DFT results

In the lab, NaBa2OsO6 (Fm-3m) shows a saturation moment per atom of 0.02 μB (double perovskite). At the DFT-r2SCAN level, NaBa2OsO6 (Fm-3m) shows a net magnetic moment μ of 0.1 μ_B/atom. At the DFT-r2SCAN level, HfTa3N6 (hafnium tantalum nitride) (P2_1/m) shows an E_f of -1.4 eV atom⁻¹. According to a hydrogen-like model (on r²SCAN's band mass), a substitutional Hf impurity at the Y site in YTa3N6 (yttrium tantalum nitride) (P2_1/m) (remark: a hydrogen-like estimate) has a donor level below the CBM (HSE06) of 0.00 eV and an ionisation energy of the defect's deepest level with respect to the nearer band edge (HSE06) of 0.00 eV. At the DFT-HSE06 level, AgMn4O8 (silver manganese oxide) (Cm) shows a net magnetic moment μ of 0.1 μ_B/atom. According to the study of doping limits (r²SCAN, against HSE06's band edges), rock-salt barium monosulfide has an n-type Fermi-level limit below E_C of -1.53 eV and a p-type Fermi level limit above E_v of -0.07 eV. At the DFT-r2SCAN level, In5Sn (Cmmm) shows a calculated energy band gap of 0.0 eV. According to DFT-r2SCAN, CaSn4Te5 (R-3m) has a DOS effective mass of electrons m_de of 0.35 m_0, a m*_DOS,h of 0.09 m_0, an average effective mass of holes with the r²SCAN functional of 0.08 m_0, a minimum CB to CB+1 separation ΔE_min around the CBM of 0.09 eV, a lightest principal electron mass of 0.27 m_0 and a maximum directional electron effective mass of 0.85 m_0. At the r²SCAN, against HSE06's band edges level, interstitial H in Cd2Ge2AsP3 (C2) shows a donor depth below E_c of 0.14 eV, a distance of the deepest charge transition level from the closer band edge of 0.14 eV, an acceptor transition level relative to the valence band maximum of 1.20 eV and an E_f(H_i⁺, E_F = E_VBM) of 0.67 eV. According to DFT-r2SCAN, the (10-12) surface of Hf2Mn3Ge (P63/mmc) has an E_vac − E_F of 3.5 eV. At the DFT-r2SCAN level, a (111)-oriented surface of GdNiSi2 (gadolinium nickel silicide) (Cmcm) shows a surface energy per unit area of 1.6 J m⁻². At the DFT-r2SCAN level, Zr3Mn8Al (P3m1) shows a cell volume per atom of 16 A^3/atom. According to r²SCAN+U, LaCr8Ti7F48 (R-3) has a cell volume per atom of 13 A^3/atom. According to RPA, on RPBE's structures, a (10-10)-oriented surface of Zr3Pd3Al2 intermetallic (P6_3/mcm) has a ΔE_H* (RPA) of -0.56 eV, a CO adsorption energy E_ads calculated within the random-phase approximation (RPA) of -1.46 eV and an E_ads(H) − E_ads(CO) (RPA) of 0.91 eV. At the DFT-r2SCAN level, Al24WB7N32 (P1) (remark: the magnetic order is undecided) shows a largest local moment of 0.47 Bohr magnetons, a μ_0M_s of 0.02 T and a magnetic energy difference ΔE = E_other − E_FM (lowest-energy other order) of 0.0 meV per magnetic atom. At the DFT-r2SCAN level, TaMnCo4 (F-43m) shows a shear modulus μ of 82 GPa and a Young's modulus of 217 GPa. According to DFT-r2SCAN, Zr3TiN4 (zirconium titanium nitride) (Pm-3m) (remark: the magnetic order is undecided) has a largest local moment of 0.28 Bohr magnetons, a μ_0M_s of 0.00 T, an abs(P(E_F)) of 0.00 % and a magnetic energy difference ΔE = E_other − E_FM (lowest-energy other order) of -2.5 meV per magnetic atom. According to r²SCAN+rVV10, K2MgZnF6 (Fm-3m) has a cell volume per atom of 13 A^3/atom. At the r²SCAN+rVV10 level, PbLa2Br2 (P-3m1) shows a bulk modulus K of 26 GPa. At the DFT-HSE06 level, Ba2Ta2O7 (barium tantalum oxide) (Cmcm) shows a net magnetic moment μ of 0.0 μ_B/atom. At the DFT-HSE06 level, Cd3ZnS4 (cadmium zinc sulfide) (I-42m) shows a cell volume per atom of 24 A^3/atom. According to derived from HSE06, and from the study of doping limits (r²SCAN, against HSE06's band edges), CaZrN2 (calcium zirconium nitride) (R-3m) has a width of the Fermi-level window between the doping limits of 1.92 eV. According to DFT-r2SCAN, Ca9Ge5 (P63/m) has a shear modulus μ of 26 GPa and a Young's modulus of 65 GPa. At the the study of doping limits (r²SCAN+rVV10, against HSE06's band edges) level, BGGSe (P1) shows an n-type Fermi-level limit below E_C of 1.11 eV and a p-type Fermi level limit above E_v of 0.79 eV. At the DFT-r2SCAN level, Ni3PdSi4 (nickel palladium silicide) (P2_1/m) shows a density of 6.48 g/cm3, a decomposition energy (negative if stable) of 32 meV per atom, a cohesive energy of 5.05 eV atom⁻¹ and a D(E_F) of 0.27 per eV per atom.